Computed values

1. Cd1 S3 Zn2 (space group No. 8), cadmium-site indium (site 2 of 2), 1 out of 6: TASK (remark: doubtful) net spin moment of the cell 1 μB
2. potassium germanium chloride (space group No. 11), germanium-site gallium, 1 out of 6: LDA net spin moment of the cell 1 μB, largest spin moment on one atom 0.636 μB
3. Be2Zn3S3Se2 (space group R3m), neutral Zn vacancy (next to 3 S and 1 Se), 70-atom cell: PBEsol (remark: doubtful: the moment doesn't fit the electron count, so bands are partly filled on this k-mesh) net spin moment of the cell 0.999 μB, largest spin moment on one atom 0.071 μB
4. trigonal cesium antimony chloride (space group No. 164), antimony-site germanium, 1 out of 4: PBEsol (remark: doubtful: the moment doesn't fit the electron count, so bands are partly filled on this k-mesh) net spin moment of the cell 0.556 μB, largest spin moment on one atom 0.123 μB
5. Cd1 S2 Te2 Zn3 (space group No. 156), tellurium-site antimony (site 1 of 2), 1 out of 8: r2SCAN (remark: doubtful: the moment doesn't fit the electron count, so bands are partly filled on this k-mesh) net spin moment of the cell 0.556 μB, largest spin moment on one atom 0.124 μB
6. Ba3 O4 Pt1 (space group No. 139), neutral missing platinum atom, supercell of 32 atoms: r2SCAN (remark: doubtful) net spin moment of the cell 0.205 μB, largest spin moment on one atom 0.081 μB
7. Ga2 In1 P2 Sb1 (space group No. 8), neutral missing gallium atom (next to 2 P and 2 Sb), supercell of 36 atoms: r2SCAN (remark: doubtful) net spin moment of the cell 0.309 μB, largest spin moment on one atom 0.084 μB
8. beta-copper(II) orthovanadate, oxygen-site sulfur (site 1 of 4), 1 out of 16: r2SCAN+rVV10 (remark: not the ground state) net spin moment of the cell 6 μB, largest spin moment on one atom 0.681 μB